| compound | space group | method | atomic volume [A^3/atom] |
|---|---|---|---|
| Sn₆AgSr | P4/mmm | r²SCAN | 30 |